[ωB97X-D3(BJ)] ligand-exchange reaction (cod)Ru(CH2CHCH2)2 + Si2H6 → (cod)RuH(CH2CHCH2) + CH2CHCH2SiH2SiH3 in the gas phase, cod: 1,5-cyclooctadiene: newly formed Ru–H bond distance in product 1 = 1.53 Å, MBO of the newly formed Ru–H bond in product 1 = 0.92, Hirshfeld charge q(Ru) in the first product = 0.35 e, length of the newly formed Si–C bond in the second product = 1.89 Å, Mayer bond order of the second product's new silicon–carbon bond = 1.04, Hirshfeld charge q(Si) at the reaction site of product 2 = 0.23 e